Computed values

Bi₄GeTe₇ [P3̄m1, no. 164] by r²SCAN+rVV10 => bulk modulus B_0 32 GPa
YPt₂Cu [P4/mmm, no. 123] by r²SCAN => stiffness coefficient c11 220 GPa, stiffness coefficient c12 124 GPa, stiffness coefficient c13 119 GPa, stiffness coefficient c33 247 GPa, stiffness coefficient c44 59.3 GPa, stiffness coefficient c66 83.7 GPa